First-principles data

transition state of hydrogen in-diffusion at the Al–Ru-terminated RuAl(110) surface, Γ_H = 10.5 nm⁻² (8 atoms per cell), only the most weakly bound adatom displaced, between the most stable site 0–2.15 Å deep and the most stable site 2.15–4.3 Å deep; rev-vdW-DF2; height h of H above the top atoms of the bare surface -2.94 Å; shortest H–Ru distance 1.70 Å; shortest H–Al distance 1.78 Å; minimum separation between this H and the remaining H adatoms 4.41 Å; atoms-in-molecules (AIM) charge of hydrogen -0.54 e